Simulation summary

compound & case & functional & remark & out-of-plane induced polarization at 1 MV/cm (softer sense) [μC/cm2] & stored energy density U (E = 1 MV/cm, out of plane, softer polarity) [J/cm³] \\
\hline
rutile TiO2 with 2 Al for Ti and 1 O vacancy in 16 formula units & lowest arrangement found, (101) film clamped to the lattice of SnO2, space group P1, the ideal rutile cell's axes, single domain at 0 K and fixed strain & r2SCAN+rVV10 with PBEsol's Born charges and ε∞ & this method missed its lab check; the rutile cell can't hold a distortion that may lower it; for one orientation of the dopants; r2SCAN+rVV10 missed a lab check of how strain shifts anatase's soft mode; undoped rutile TiO2 comes out much too soft & 7.72 & 3.94 \\
Hf-alloyed SrTiO$_{3}$ perovskite with 1 Hf on the Ti sublattice per 4 formula units & (110) film clamped to the lattice of SrRuO3, space group P1, pseudocubic axes a ≤ b, single domain at 0 K and fixed strain & PBEsol & the same calculation in r2SCAN+rVV10 missed its lab check; for one orientation of the dopants; seems to include a switch that may be irreversible; the cell is polar, so this may be a frozen ferroelectric's response; r2SCAN+rVV10 missed a lab check of how strain shifts anatase's soft mode; omits the quantum motion that keeps real SrTiO3 non-polar & 21.07 & 4.79 \\
perovskite SrTiO3 with 1 Hf for Ti in 4 formula units & (110) film at -2% biaxial strain, space group P1, pseudocubic axes a ≤ b, single domain at 0 K and fixed strain & PBEsol & the same calculation in r2SCAN+rVV10 missed its lab check; for one orientation of the dopants; seems to include a switch that may be irreversible; the cell is polar, so this may be a frozen ferroelectric's response; r2SCAN+rVV10 missed a lab check of how strain shifts anatase's soft mode; omits the quantum motion that keeps real SrTiO3 non-polar & 33.06 & 2.44 \\
rutile TiO2 with 2 Ga for Ti and 1 O vacancy in 8 formula units & lowest arrangement found, (101) film clamped to the lattice of IrO2, space group P1, the ideal rutile cell's axes, single domain at 0 K and fixed strain & PBEsol & the same calculation in r2SCAN+rVV10 missed its lab check; for one orientation of the dopants; r2SCAN+rVV10 missed a lab check of how strain shifts anatase's soft mode; undoped rutile TiO2 comes out much too soft & 8.46 & 4.40 \\
perovskite modification of SrTiO$_{3}$ & (111) film clamped to the lattice of SrNbO3, space group Cc, pseudocubic axes a ≤ b ≤ c, single domain at 0 K and fixed strain & r2SCAN+rVV10 with PBEsol's Born charges and ε∞ & this method missed its lab check; the cell is polar, so this may be a frozen ferroelectric's response; r2SCAN+rVV10 missed a lab check of how strain shifts anatase's soft mode; omits the quantum motion that keeps real SrTiO3 non-polar & 5.57 & 2.86 \\
TiO$_{2}$:Zr (rutile, 1 Zr_Ti in 8 f.u.) & (110) film at -2% biaxial strain, space group Imm2, the ideal rutile cell's axes a ≤ b, single domain at 0 K and fixed strain & PBEsol & the same calculation in r2SCAN+rVV10 missed its lab check; for one orientation of the dopants; the field probably drives it into or near another form; r2SCAN+rVV10 missed a lab check of how strain shifts anatase's soft mode; undoped rutile TiO2 comes out much too soft & 26.24 & 12.64 \\
perovskite SrTiO3 with 4 Ca for Sr in 8 formula units & one quasi-random cell, (001) film at -2% biaxial strain, space group P42mc, pseudocubic axes a ≤ b, single domain at 0 K and fixed strain & LDA & the same calculation in r2SCAN+rVV10 missed its lab check; the perovskite cell's tilts and polarity may come from its cation order; for one orientation of the dopants; the cell is polar, so this may be a frozen ferroelectric's response; r2SCAN+rVV10 missed a lab check of how strain shifts anatase's soft mode; omits the quantum motion that keeps real SrTiO3 non-polar & 3.45 & 1.76 \\
rutile TiO2 with 2 Al for Ti and 1 O vacancy in 8 formula units & lowest arrangement found, (101) film strained 50% of the way to the lattice of RuO2, space group P1, the ideal rutile cell's axes, single domain at 0 K and fixed strain & PBEsol & the same calculation in r2SCAN+rVV10 missed its lab check; r2SCAN+rVV10 missed a lab check of how strain shifts anatase's soft mode; undoped rutile TiO2 comes out much too soft & 5.97 & 2.98 \\
(Al, Ta) co-doped rutile TiO$_{2}$ with 1 Al and 1 Ta on Ti sites in 8 formula units & lowest arrangement found, (101) film clamped to the lattice of RuO2, space group P1, the ideal rutile cell's axes, single domain at 0 K and fixed strain & r2SCAN+rVV10 with PBEsol's Born charges and ε∞ & this method missed its lab check; for one orientation of the dopants; r2SCAN+rVV10 missed a lab check of how strain shifts anatase's soft mode; undoped rutile TiO2 comes out much too soft & 9.65 & 4.86 \\
rutile-phase TiO$_{2}$ containing 2 Al in place of Ti and 1 vacant O site per 16 formula units & lowest arrangement found, (101) film clamped to the lattice of IrO2, space group Cm, the ideal rutile cell's axes, single domain at 0 K and fixed strain & r2SCAN+rVV10 with PBEsol's Born charges and ε∞ & this method missed its lab check; the rutile cell can't hold a distortion that may lower it; functionals give different space groups; for one orientation of the dopants; the cell is polar, so this may be a frozen ferroelectric's response; r2SCAN+rVV10 missed a lab check of how strain shifts anatase's soft mode; undoped rutile TiO2 comes out much too soft & 16.25 & 6.14 \\
Be-alloyed rock-salt MgO containing 1 Be in place of Mg per 16 formula units & (001) film at +1% biaxial strain, space group Cm, pseudocubic axes a ≤ b, single domain at 0 K and fixed strain & LDA & not checked against measurements; r2SCAN+rVV10 missed a lab check of how strain shifts anatase's soft mode; r2SCAN+rVV10 misses the rise in permittivity seen in real (Be,Mg)O films & 0.74 & 0.37 \\
perovskite CaTiO3 & (001) film at -1% biaxial strain, space group Pm, pseudocubic axes a ≤ b, single domain at 0 K and fixed strain & r2SCAN+rVV10 with PBEsol's Born charges and ε∞ & this method missed its lab check; functionals disagree on whether it's polar; seems to include a switch that may be irreversible; the cell is polar, so this may be a frozen ferroelectric's response; r2SCAN+rVV10 missed a lab check of how strain shifts anatase's soft mode; r2SCAN+rVV10 overestimates undoped CaTiO3's permittivity & 31.66 & 4.07 \\